DFT results

HSE06 hybrid DFT gives fluorine substituting for oxygen in amorphous InGaZnO4 generated with a cooling rate of 3 K/ps (at an O site originally bonded to Ga at 1.87 Å, Zn at 2.06 Å, In at 2.12 Å, Fermi level at the conduction band minimum, against ½F2 and ½O2) (remark: a learned potential made the glass; not checked against measurements; one site in one model; includes a lasting rearrangement of the glass) an energy of formation for charge state +1 of -1.13 eV.

RPBE//rev-vdW-DF2 predicts that dmpd adsorbed on Ru(10-11) (dmpd: 2,4-dimethylpentadienyl) (remark: the same calculation in rev-vdW-DF2 missed its lab check) has a reaction energy of formation from gaseous CH4 and gaseous H2 of 6.64 eV.

RPBE//rev-vdW-DF2 predicts that CHNH2(ads) on NiAl(110) with Al/Ni termination (remark: the same calculation in rev-vdW-DF2 missed its lab check) has an energy of formation from CH4(g), NH3(g) and H2(g) of 2.26 eV.

optB88-vdW//rev-vdW-DF2 gives the Al/Co-terminated CoAl(110) surface with adsorbed Co(CH3CH(CH3)NCHCHNC(CH3)CH3) (remark: the same calculation in rev-vdW-DF2 missed its lab check) a formation energy taking Co(s), CH4(g), NH3(g) and H2(g) as the reference states of 6.78 eV.

HSE06 (relaxed in HSE06) gives one added water molecule (whole or as two hydroxyls) in amorphous In-Zn oxide (In:Zn = 1:3) (at a site beside a void where it rests at charge 0 as two hydroxyls, with O bonded to Zn at 1.95 Å, In at 2.12 Å, and O bonded to Zn at 1.94 Å, Zn at 2.03 Å, In at 2.24 Å, Fermi level at the conduction band minimum, against water vapour) (remark: a learned potential made the glass; not checked against measurements, and a related check on crystals missed; without dispersion; one site in one model) an energy of formation for charge state 0 of -0.53 eV.

r2SCAN+rVV10//rev-vdW-DF2 gives AlH(EtCp) adsorbed on Al/Ir-terminated IrAl(110) (remark: the same calculation in rev-vdW-DF2 missed its lab check) an energy of formation from Al(s), CH4(g) and H2(g) of 4.66 eV.

HSE06 (relaxed in HSE06) predicts that interstitial chlorine in amorphous indium zinc oxide (In:Zn = 2:1) (mean over sites, Fermi level at the conduction band minimum, against ½Cl2) (remark: a learned potential made the glass; not checked against measurements) has an energy of formation for charge state -1 of -0.44 eV.

r2SCAN meta-GGA predicts that interstitial O in a non-crystalline In-Ga-Zn mixed oxide (In:Ga:Zn = 4:1:1 by moles of metal) (at a site where it rests at charge 0 as a peroxide ion, with O bonded to In at 2.16 Å, In at 2.18 Å, and O bonded to Zn at 2.07 Å, In at 2.32 Å, In at 2.40 Å, Fermi level at the conduction band minimum, against ½O2) (remark: a learned potential made the glass; not checked against measurements, and a related check on crystals missed; one site in one model) has an energy of formation for charge state 0 of 0.58 eV and an energy of formation for charge state -2 of -1.00 eV.

rev-vdW-DF2 predicts that H* on Si-precovered, Co/Si-terminated CoSi(100) (12.8 Si*/nm²) (1.56 nm² cell) (remark: this method missed its lab check on clean surfaces) has an E_form (ref. H2(g)) of -0.57 eV.

r2SCAN meta-GGA gives the N_O defect in a-In-Zn-O (In/Zn = 5/1) (at an O site originally bonded to Zn at 1.97 Å, Zn at 2.01 Å, In at 2.16 Å, In at 2.18 Å, Fermi level at the conduction band minimum, against ½N2 and ½O2) (remark: a learned potential made the glass; not checked against measurements, and a related check on crystals missed; one site in one model) an energy of formation for charge state -1 of 4.60 eV.

RPBE on r2SCAN geometries predicts that a neutral Si vacancy in WSi2 (tungsten silicide) (#139) (remark: not checked against measurements; may not be converged with the cell's size) has an E_form vs. elemental bulk Si of 1.80 eV.

r2SCAN+rVV10//rev-vdW-DF2 gives NH2N* on Ir(111) (remark: the same calculation in rev-vdW-DF2 missed its lab check) a reaction energy of formation from gaseous NH3 and gaseous H2 of 1.16 eV.